Calculated properties

Compound  Space group  Case  Method  Remark  Result
reduced-density amorphous InGaZnO<sub>4</sub> (ρ = 5.53 g cm⁻³)  -  Ga atom (bonded to 4 O at 1.80 to 1.89 Å), undefected host, quenched structure no. 7  r²SCAN with semicore states  such values missed their lab check; a learned potential made the glass  ⁷¹Ga QCC (C_Q) 20.7 MHz
4H-SiC  P63mc  vacancy on C's site, 4H polytype, quasi-cubic (k) C site, charge +2, no free-carrier scattering, 1e20 defects/cm³, 300 K, relaxation-time approximation  PBEsol (partly with r²SCAN force constants) + T-matrix and Boltzmann transport  the same calculation in r2SCAN missed its lab check on dopants that give free carriers; the defect's scattering is probably a little low; from a small supercell, whose images affect the defect strongly; a lower structure may have been missed; this charge state may not be the stable one  50% accumulation frequency of the lattice thermal conductivity 2.6 THz; MFP below which phonons contribute 50% of the lattice thermal conductivity 1600 nm
F interstitial at the coincidence-site-lattice interface between RuAl(110) and Si-terminated 3C-SiC(111)  -  one solute atom per 1.64 nm², with SiC strained 0.8% and -1.3% to fit a 13:20 surface-cell match at 16.1° rotation  RPBE  the same calculation in r2SCAN missed its lab check; an idealized interface, with no sites tried inside the SiC  Rice-Wang change in work of separation per solute atom, solute on the RuAl fracture surface (negative if embrittling) -1.49 eV
aqueous-phase Sc–N bond scission by HF + H<sub>3</sub>O⁺ in the ScN model cluster Sc(OH)<sub>2</sub>(H<sub>2</sub>O)-NHSc(OH)<sub>2</sub>(H<sub>2</sub>O)  -  pathway with the new ligand coordinating to the metal first, 3 additional explicit waters, preformed etchant complex at 1 mol/L  r²SCAN-D4/SMD//B3LYP-D4  this method missed its lab check; no saddle was found, so a constrained structure stands in for it; includes the metal's uptake of water; the metal may hold too few waters; forms with a further bridge, which can be much lower, were left out  ΔG(isolated reactants → transition state 2) for cleavage of the Sc–N bond at 25 °C -109.6 kJ/mol
2H-WSe<sub>2</sub>  -  Sr<sub>W</sub> center, chemical potentials referenced to the elemental phases  DFT-HSE06  a hybrid suits this metal reservoir poorly; not checked against measurements  charge-state 0 formation energy (E<sub>F</sub> at the VB maximum) 3.26 eV; charge-state -2 formation energy (E<sub>F</sub> at the VB maximum) 4.57 eV
AsGaIn≡As• centre near the interface of Al<sub>2</sub>O<sub>3</sub> on As-terminated In<sub>0.5</sub>Ga<sub>0.5</sub>As(001)  -  1.4 Å into the In0.5Ga0.5As from interface 2, the lower As-terminated (001) face of In0.5Ga0.5As against Al2O3, total charge +1, reaction: As-H + H in a bond of the channel → bare As + H2  DFT-r2SCAN  one path at one site in one model; the bonds that change differ from those named; more than one step, with one saddle converged; not checked against measurements  E(TS) − E(neutral DB) − E(H<sub>2</sub>, gas) − E(hole at In<sub>0.5</sub>Ga<sub>0.5</sub>As VBM) 1.31 eV
wurtzite AlN with Zn on 8.33% of the cation sites and Si on 8.33% of the cation sites  -  (0001) film at -2% biaxial strain, one quasi-random Al40Zn4Si4N48 cell  HSE06 on r²SCAN+rVV10 geometries  this method missed its lab check  calculated VBM–CBM gap (counting any defect levels) 4.85 eV
vacuum-separated ZrO<sub>2</sub> (011) slab containing 8 cation planes and constructed from the non-centrosymmetric orthorhombic structure (space group Pca2_1)  -  polarization along c, 1 OH⁻ adsorbed on the positive surface and 1 H⁺ on the negative surface per 38 Å² cell  r²SCAN+rVV10  not checked against measurements  mean d(M–O_2c) at the P⁻ surface 2.07 angstrom; avg. O Bader charge (bound to 2 cations, negative polar face) -1.31 e; mean d(M–O_3c) at the P⁻ surface 2.13 angstrom; avg. O Bader charge (bound to 3 cations, negative polar face) -1.32 e; d<sub>avg</sub>(OH–cation) for 2-fold coordination at the negative polar surface 2.22 angstrom; Bader charge averaged over OH species bonded to 2 cations at the surface with negative bound charge -0.72 e
bare Ru(0001) slab  -  tetrakis(dimethylamido)hafnium adsorbed on a full inhibitor layer of diethyl sulfide (bound by Et2S → C2H5S* + C2H5*; 2.5 per nm²), lateral cell area 1.57 nm², under 10 Pa of gas  transition-state theory on optB88-vdW//r²SCAN+rVV10  not checked against measurements; with estimated vibrations  log10 of the equilibrium fractional coverage by the intact molecule at 250 °C, ignoring reactions -5.9
gas-phase dissociative ionization e⁻ + BMe3(PH3) → BMe3⁺ + PH3 + 2 e⁻  -  -  ωB97M-V//ωB97X-D3(BJ)  not checked against measurements  0 K thermochemical threshold energy 9.77 eV
amorphous mixed oxide of indium, gallium and zinc in the atomic proportions 2:1:1  -  Zn atom (bonded to 5 O at 1.98 to 2.22 Å), undefected host, quenched structure no. 1  DFT-r2SCAN  such values missed their lab check; a learned potential made the glass  zinc-67 quadrupolar coupling C_Q 18.1 MHz; electric-field-gradient (EFG) asymmetry η 0.30
bilayer WSi<sub>2</sub>N<sub>4</sub> in the parallel AbBcBbA BcCaCcB configuration  -  site order bottom to top, uppercase = anion, symmetric double-gate doping, T<sub>el</sub> = 300 K, fixed ions  DFT (LDA)  not checked against measurements  proportion of carriers residing in layer 1 from the bottom for a total sheet hole density of 3×10¹³ cm⁻² 0.60; proportion of carriers residing in layer 2 from the bottom for a total sheet hole density of 3×10¹³ cm⁻² 0.40; proportion of carriers residing in layer 1 from the bottom for a total sheet hole density of 1×10¹³ cm⁻² 0.74; proportion of carriers residing in layer 2 from the bottom for a total sheet hole density of 1×10¹³ cm⁻² 0.26; proportion of carriers residing in layer 1 from the bottom for a total sheet hole density of 0.3×10¹³ cm⁻² 0.87; proportion of carriers residing in layer 2 from the bottom for a total sheet hole density of 0.3×10¹³ cm⁻² 0.13
monoclinic HfO2  P21/c  interstitial B, net spin 1 μB at charge +2 and 0 μB at charge +1, in a metastable form at charge +1  DD-r²SCAN  one charge is never the lowest (negative U)  ε(2+/+) − E<sub>v</sub> 4.23 eV; E<sub>c</sub> − ε(2+/+) 2.35 eV
overall reaction IrF<sub>6</sub>(g) + 3 SiH(CH<sub>3</sub>)<sub>3</sub>(g) → Ir(s) + 3 SiF(CH<sub>3</sub>)<sub>3</sub>(g) + 3 HF(g)  -  -  ωB97M(2) with measured sublimation enthalpies  the same calculation in ωB97M-V missed its lab check  ΔH<sub>rxn</sub>(298 K) -11.37 eV
β-Ga2O3  C2/m  Na on Ga's site, on the 4i site with 6 O neighbours at a mean 1.99 Å  r²SCAN with HSE06 band edges  a further charge may be stable  max. stable charge state q 0.00 e; lowest charge state that is stable -2 e
Si0.5Ge0.5(100)-(2×1), with one H on each dimer atom  -  Ga atom (in C2H6Ga; bonded to 2 C, and to Ge of the surface) of reacted GaMe3 (split into C2H6Ga (on Ge) and CH3 (on Si)), coverage 0.82 per nm²  r²SCAN on r²SCAN+rVV10 geometries  one random arrangement of the alloy; other products may be lower  ground-state QTAIM charge of Ga 1.02 e; Ga Bader charge (core-hole state, incl. hole charge) 1.08 e; Bader electrons gained by the adsorbate upon core-hole creation (overestimates the charge transfer) 0.57
wurtzite Al0.67Sc0.33N with Y on 16.7% of the cation sites  -  (0001) film at -3% biaxial strain, one quasi-random Al24Sc16Y8N48 cell  DFT (LDA)  not checked against measurements  low-frequency dielectric constant for E ⊥ c, clamped cell 10.92; static dielectric constant along c at fixed strain 14.18
amorphous SiO<sub>2</sub> with 4.1 OH/nm²  -  bis(2,4-dimethylpentadienyl)ruthenium adsorbed on a full inhibitor layer of (dimethylamino)trimethylsilane (bound by SiMe3(NMe2) + H* → SiC3H9* + C2H7N; 2.8 per nm²), surface cell area 1.45 nm²  transition-state theory on HSE06-D3(BJ)//r²SCAN+rVV10  not checked against measurements; one patch of a glass that a learned potential made; the slab has a lower form; with estimated vibrations  log10 of the molecular desorption rate constant in s⁻¹ at 150 °C 12.6
heavily Ti-doped In<sub>2</sub>O<sub>3</sub> (Ia-3) with 3.12% substitution on the In sublattice (9.5×10²⁰ cm⁻³)  -  periodic array of neutral dopants, site beside 6 O, at the undoped r2SCAN lattice, site symmetry 2  DFT-r2SCAN  not checked against measurements; another form is close in energy, and other methods may prefer it  mean NN distance d<sub>NN</sub> of Ti 2.024 angstrom; min. NN distance of Ti 1.938 angstrom; longest bond distance from Ti to its first coordination shell 2.157 angstrom; displacement of the Ti atom from its ideal lattice site 0.04 angstrom; average distance from the original host atom to its nearest neighbors before substitution 2.189 angstrom; direction-averaged linear strain of the lattice at zero stress -0.080 %
Cl/Si(110)  -  reaction GeH4(g) + Cl* → GeH3* + HCl(g) (exchange with a surface group; the two bonds swap partners) at a surface Si atom, 1.25 nm² supercell  RPBE//r²SCAN+rVV10  not checked against measurements; includes a rearrangement after desorption; includes the strain of a crowded layer  E<sub>des</sub> (product) -3.17 eV
the reaction CH3NC(CH3)NCH2* → CH3NC(CH3)NCH* + H* on Rh(111)  -  -  r²SCAN+rVV10//rev-vdW-DF2  not checked against measurements; the slab's lower magnetic state isn't used  reaction energy with each species adsorbed separately -0.11 eV
bare W(110)  -  reaction Hf(MeCp)2Me(OMe) → C14H19HfO* + H* (by C-H scission; Hf(MeCp)2Me(OMe) = methoxo(methyl)bis(methylcyclopentadienyl)hafnium) at a full inhibitor layer of ethanol (bound by EtOH → C2H5O* + ½ H2; 6.7 per nm²), 1.48 nm² cell  r²SCAN+rVV10  an unconfirmed saddle; its electronic state is in doubt; the inhibitors move aside, over an unknown barrier  Bader charge on the reacting C atom in the transition state 0.56 e; Bader charge on the reacting H atom in the transition state -0.32 e
acetylacetone (enol) adsorbed on a free monolayer of WS2  -  adsorbed without dissociation, 0.72/nm²  r²SCAN+rVV10  -  Bader net charge on the adsorbed molecule or its fragments -0.01 e; VL shift upon adsorption -0.22 eV
Y<sub>2</sub>Ni<sub>2</sub>Sn  Immm, orthorhombic  a is the shortest and c the longest lattice vector  DFT-r2SCAN  -  lattice parameter a 4.259 angstrom; lattice constant b 5.597 angstrom; cell length c 8.327 angstrom